According to a mean-field microkinetic model on rev-vdW-DF2 (worse than guessing on published processes), thermal ALD of Mo on Mo(110) from Mo(PhMe)2, then H2O (doses: 10 Pa for 2 s then 100 Pa for 10 s, with 5 s purges) (remark: this model missed its lab check; the model has no sink for the precursor's carbon, so any that stays limits growth; saturation is unsure, as dense layers rebuild the surface; no growth of Mo, with solid MoO2 favoured; that may be false, as this functional puts deposition too far uphill) has a net Mo gain per ALD cycle at a substrate temperature of 200 °C of 0.00 atoms/nm².